Computed values

According to transition-state theory on rev-vdW-DF2//r2SCAN+rVV10, the reaction O-H* + RuCpEt(CO)2 → O-Ru(C5H5)(CO)2* + C2H6 (RuCpEt(CO)2 = dicarbonyl(cyclopentadienyl)(ethyl)ruthenium) at a full inhibitor layer of bis(dimethylamino)dimethylsilane (bound by SiMe2(NMe2)2 + H* → SiC4H12N* + C2H7N; 0.7 per nm²) on methylated amorphous SiO2 with 2.8 Si-CH3/nm² and 1.4 OH/nm² (model of SiOCH) (1.45 nm² cell, gas at 10 Pa) (remark: not checked against measurements; an unconfirmed saddle; one patch of a glass that a learned potential made; the slab may have a lower form; with estimated vibrations) has a common logarithm of the forward reaction rate coefficient (per second, from the adsorbed state) at 250 °C of -7.9.

According to transition-state theory on HSE06-D3(BJ)//r2SCAN+rVV10, the reaction N-H* + Hf(NMe2)4 → N-Hf(NMe2)3* + HNMe2 (Hf(NMe2)4 = tetrakis(dimethylamido)hafnium) at a full inhibitor layer of acetylacetone (enol) (bound by Hacac + NH2* → C5H7O2* + NH3; 3.4 per nm²) on amorphous Si3N4 with 4.3 NH2 and 4.3 NH per nm² (1.16 nm² cell, gas at 10 Pa) (remark: not checked against measurements; from a constrained structure, not a true saddle; its edge-sharing tetrahedra may be unusually reactive; one patch of a glass that a learned potential made; the slab has a lower form; with estimated vibrations) has a common logarithm of the forward reaction rate coefficient (per second, from the adsorbed state) at 250 °C of -44.6.